## ordered Cd₀.₇₅Zn₀.₂₅Se [Pm]
r2SCAN meta-GGA results
lattice parameter a: 6.964 angstrom
b: 4.239 angstrom
length of lattice vector c: 7.390 angstrom
crystal density: 5.469 g/cm^3
nearest-neighbor distance averaged over all atoms: 2.557 angstrom
conventional unit-cell parameter β: 90.07 deg

## CuFPPb [P4/mmm], same cell size and shape as SnCuPF
PBE+D3(BJ) results
density of states within about 0.2 eV of the Fermi energy: 0.158 states/eV per atom
Fermi-surface average of v_F: 11.76 10⁵ m/s

## AlBiGaSb [Pmm2]
DFT (PBE) results
remark: doubtful
Hill-averaged Poisson ratio: 0.262

## ordered Hf₀.₅Zr₀.₅Se₂, ultrathin sheet, uniaxial ε = +3% along the shortest lattice translation
DFT-LDA results
remark: without LO-TO splitting
maximum zone-center phonon frequency (no LO-TO splitting): 240 cm^-1

## alpha-Ta2C [P-3m1], -2.4% biaxial strain in the (0001) plane
DFT (PBEsol) results
remark: doubtful
Fermi-surface average of v_F: 3.574 10⁵ m/s

## AlGaO₆Sc₂ [Cm]
LAK results
remark: doubtful: it includes the strain energy of another functional's geometry
formation energy: -3.19 eV per atom

## argutite (GeO₂), -1.6% [100] uniaxial strain
DFT (PBEsol) results
orientationally averaged effective hole mass (harmonic average): 1.410 mₑ
strain energy per atom: 1.425 meV per atom
tension-positive uniaxial stress: -2.764 GPa

## LiMnO₄P [I-4]
DFT (PBEsol) results
crystal density: 2.999 g/cm^3
nearest-neighbor distance averaged over all atoms: 1.684 angstrom
lattice parameter a: 4.829 angstrom
length of lattice vector c: 7.448 angstrom
Mn-site bond length averaged over the 4 nearest neighbours: 2.038 angstrom
expt.: LiMnO4P (lithiophilite, Pnma): density = 3.34 g/cm³ (printed as specific gravity)